Simulation summary

When the (100) RhCuAl4 surface [I422] (9.0 Å thick) is calculated with PET-MAD-S 1.6 (machine-learned potential), the surface energy is 1.68 J/m^2. When the (110) TaW2Mo2 surface [I4/mmm] (6.8 Å thick) is calculated with SevenNet-0 (machine-learned potential), the surface energy is 3.03 J/m^2. We ran DFT-PBEsol on the (110) YPtBi surface [F-43m] (7.2 Å thick) (remark: doubtful: it includes the strain energy of another functional's geometry) and found that its surface energy is 1.18 J/m^2. We ran DFT-PBE on the (11-20) TaWN2 surface [P-6m2] (5.8 Å thick) and found that its surface energy is 2.16 J/m^2.